DFT results

| compound | system | functional | remark | result |
|---|---|---|---|---|
| Ru substituting for one Rh atom 2.2 Å beneath the stepped Rh(211) surface | - | RPBE on rescaled rev-vdW-DF2 geometries | the same calculation in rev-vdW-DF2 missed its lab check on pure metals | Ru_Rh defect formation energy with chemical potentials from solid Ru and solid Rh 0.01 eV; E_seg (vs. equivalent site 4.5 Å deep, negative when this site is preferred) -0.04 eV |
| Si in place of one Ir atom in the top plane of the Ir(111) surface | - | r2SCAN+rVV10 on rescaled rev-vdW-DF2 geometries | the same calculation in rev-vdW-DF2 missed its lab check on pure metals | Si_Ir defect formation energy with chemical potentials from solid Si and solid Ir -1.14 eV; E_seg (vs. equivalent site 4.4 Å deep, negative when this site is preferred) -0.85 eV |
| single F dopant replacing a host atom 2.5 Å under the Mo(111) surface | optimized geometry has F off its nominal site | BEEF-vdW on rescaled rev-vdW-DF2 geometries | the same calculation in rev-vdW-DF2 missed its lab check on pure metals; a host atom moved far off its site; metastable, as a structure with a displaced host atom lies over 1 eV lower | energy to replace one molybdenum atom with fluorine, referred to gaseous HF less half a molecule of H2 and to solid molybdenum 3.64 eV; E_seg (vs. equivalent site 5.2 Å deep, negative when this site is preferred) -0.29 eV |
| Ag in place of one Cu atom 3.6 Å below the Cu(100) surface | - | BEEF-vdW on rescaled rev-vdW-DF2 geometries | the same calculation in rev-vdW-DF2 missed its lab check on pure metals | Ag_Cu defect formation energy with chemical potentials from solid Ag and solid Cu 0.43 eV; E_seg (vs. equivalent site 5.4 Å deep, negative when this site is preferred) 0.00 eV |
| single N dopant replacing a host atom 2.3 Å under the Ru(10-11) surface | optimized geometry has N off its nominal site | BEEF-vdW on rescaled rev-vdW-DF2 geometries | the same calculation in rev-vdW-DF2 missed its lab check on pure metals | formation energy of substitutional N at the Ru site relative to NH3(g) − 3/2 H2(g) and Ru(s) 3.76 eV; E_seg (vs. equivalent site 4.4 Å deep, negative when this site is preferred) -0.41 eV |
| P substituting for one Mo atom at a depth of 1.7 Å in Si-terminated hexagonal MoSi2(10-11) | optimized geometry has P off its nominal site | r2SCAN+rVV10 on rescaled rev-vdW-DF2 geometries | the same calculation in rev-vdW-DF2 missed its lab check on pure metals; metastable, as the impurity lies lower away from the site | formation energy of substitutional P at the Mo site relative to PH3(g) − 3/2 H2(g) and Mo(s) 1.78 eV; E_seg (vs. equivalent site 4.6 Å deep, negative when this site is preferred) -2.78 eV |
| S in place of one Ni atom in the top plane of the ferromagnetic Ni(100) surface | S relaxes off the site | rev-vdW-DF2 | this method missed its lab check on pure metals | substitution energy E_sub with μ_S = E(H2S) − E(H2) in the gas phase and μ_Ni from FM bulk Ni -1.85 eV; E_seg (vs. equivalent site 5.2 Å deep, negative when this site is preferred) -2.10 eV |
| Mo in place of one Ti atom 2.2 Å below the TiN(100) surface | - | BEEF-vdW on rescaled rev-vdW-DF2 geometries | the same calculation in rev-vdW-DF2 missed its lab check on pure metals | Mo_Ti defect formation energy with chemical potentials from solid Mo and solid Ti 2.84 eV; E_seg (vs. equivalent site 4.2 Å deep, negative when this site is preferred) -0.28 eV |
| single N_Si defect 3.1 Å beneath the Si-terminated (111) surface of C54-TiSi2 | unit cell with a < b < c, N leaves the site during geometry optimization | RPBE on rescaled rev-vdW-DF2 geometries | the same calculation in rev-vdW-DF2 missed its lab check on pure metals; the clean surface is partly reconstructed; a host atom moved far off its site | formation energy of substitutional N at the Si site relative to NH3(g) − 3/2 H2(g) and Si(s) 2.68 eV |
| Al in place of one Si atom 5.3 Å below the Si-terminated ZrSi2(021) surface | axes c < a < b | BEEF-vdW on rescaled rev-vdW-DF2 geometries | the same calculation in rev-vdW-DF2 missed its lab check on pure metals | Al_Si defect formation energy with chemical potentials from solid Al and solid Si 0.28 eV |
| Ru on Ta's site in amorphous TaN | mean over sites | PBEsol on r2SCAN geometries | not checked against measurements; a learned potential made the glass | energy of substitution with Ru and Ta chemical potentials taken from the bulk elements 2.47 eV |
| B in place of one Rh atom 0.8 Å below the Si-terminated MnP-type RhSi(011) surface | axes b < a < c, B relaxes off the site | r2SCAN+rVV10 on rescaled rev-vdW-DF2 geometries | the same calculation in rev-vdW-DF2 missed its lab check on pure metals | formation energy of substitutional B at the Rh site relative to BH3(g) − 3/2 H2(g) and Rh(s) 2.09 eV; E_seg (vs. equivalent site 3.3 Å deep, negative when this site is preferred) -0.60 eV |
| substitutional Cl at a top-layer Al site of the Al-terminated Al3Ta(110) surface | optimized geometry has Cl off its nominal site | r2SCAN+rVV10 on rescaled rev-vdW-DF2 geometries | the same calculation in rev-vdW-DF2 missed its lab check on pure metals | energy to replace one aluminum atom with chlorine, referred to gaseous HCl less half a molecule of H2 and to solid aluminum -0.11 eV; E_seg (vs. equivalent site 5.3 Å deep, negative when this site is preferred) -4.30 eV |
| single Ti-for-Al substitution in the surface plane of CoAl(110) with mixed Al/Co termination | - | RPBE on rescaled rev-vdW-DF2 geometries | the same calculation in rev-vdW-DF2 missed its lab check on pure metals | Ti_Al defect formation energy with chemical potentials from solid Ti and solid Al 0.07 eV; E_seg (vs. equivalent site 4.1 Å deep, negative when this site is preferred) 0.08 eV |
| one O atom filling a single Ti vacancy 5.1 Å beneath the Si/Ti-terminated (0001) facet of Ti5Si3 | optimized geometry has O off its nominal site | r2SCAN+rVV10 on rescaled rev-vdW-DF2 geometries | the same calculation in rev-vdW-DF2 missed its lab check on pure metals; the slab may have a lower magnetic state; metastable, as the impurity lies lower away from the site | E_f(O_Ti) referenced to H2O(g) − H2(g) and solid Ti 0.20 eV |
| one Nb atom filling a single Si vacancy 0.3 Å beneath the Ni/Si-terminated (111) facet of NiSi | lattice constants ordered b < a < c, niobium displaced from the site upon relaxation | RPBE on rescaled rev-vdW-DF2 geometries | the same calculation in rev-vdW-DF2 missed its lab check on pure metals | Nb_Si defect formation energy with chemical potentials from solid Nb and solid Si 0.93 eV; E_seg (vs. equivalent site 4.9 Å deep, negative when this site is preferred) -0.61 eV |